Simulation summary

monoclinic Hg2SnCs2Te4 (C2/m)
functional: r2SCAN+rVV10
remark: doubtful
me*: 0.51 m_e

Ba3InSe4Cl (I4/mcm), neutral In vacancy, 36-atom cell, from the pure elements
functional: r2SCAN+D4
remark: doubtful: it includes the strain energy of another functional's geometry
defect formation enthalpy ΔHf: 4.03 eV

orthorhombic GeSiCSn (Pmm2), B at the C position (B_C) (next to 4 Sn), 1 out of 8
functional: DFT (PBEsol)
average DOS within approximately ±0.4 eV of the Fermi level: 0.152 states/eV per atom

monoclinic V2Mg2O7 (C2/m), (110)-oriented surface, 5.0-Å-thick slab
functional: MS1
ionisation energy: 7.66 eV

orthorhombic InCuAg3 (Pnma), (100)-oriented surface, 13.9-Å-thick slab
functional: DFT (r2SCAN)
calculated band-gap energy: 0.00 eV

Ba6O5F (C2/m), P substituting for O (site 2 of 3), 1 in 15
functional: hybrid DFT (HSE06)
substitutional energy: 3.14 eV

hexagonal InScS2 (P63/mmc), (11-20)-oriented surface, 9.2-Å-thick slab
functional: DFT (PBEsol)
calculated minimum direct band gap: 0.903 eV

tetragonal CuPdSc2 (P4/mmm), neutral Sc-on-Cu antisite (Sc_Cu), supercell size: 32 atoms, reference: pure elements
functional: SevenNet-l3i5 (machine-learned potential)
defect formation enthalpy ΔHf: 1.29 eV

monoclinic ordered Cd0.5Hg0.5In4Sb4Se (Cm)
functional: PET-OMat-S (machine-learned potential)
bulk modulus: 39 GPa

SbVS4 (P2/m)
functional: r2SCAN+rVV10
remark: doubtful: it includes the strain energy of another functional's geometry
E_f: -0.64 eV atom⁻¹

tetragonal La2Mg5Ca (I4/mmm), (100)-oriented surface, 7.4-Å-thick slab
functional: PET-OMAD-S (machine-learned potential)
surface formation energy: 0.65 J m-2

hexagonal AlNb4GeC2 (P-6m2), Bi at the Ge position (Bi_Ge), 11.1% Bi doping
functional: DFT (PBEsol)
average DOS within approximately ±0.4 eV of the Fermi level: 0.424 states/eV per atom